Simulation summary

SCAN run on Ca2CuO3 (dicalcium cuprate) (space group Immm, no. 71) finished: DOS within ~0.2 eV of EF = 0.116 states/eV per atom